TlScTe2 (R-3m) by DFT-r2SCAN -> volume 31.9 Å^3/atom